{"formula": "amorphous 1:1:2 indium-gallium-zinc oxide", "case": "O atom (neighbours Zn at 2.01 Å (which has 4 O), In at 2.08 Å (4 O), In at 2.19 Å (6 O), In at 2.20 Å (6 O); 4.0 Å from the defect) at an O vacancy holding one H (charge 0; as H on metal; the missing O was bonded to 1 In and 2 Zn; nearest metals Zn at 1.8 Å, Zn at 2.2 Å, Zn at 2.8 Å, In at 3.0 Å and Zn at 3.3 Å)", "xc": "r2SCAN", "remark": "a learned potential made the glass; it may ionize in a larger cell; this form is never the stable one in HSE06", "s-like net spin within the atom's PAW radius [electrons]": 0.009, "p contribution to the atom's net spin in its projector augmented-wave (PAW) sphere [electrons]": 0.051}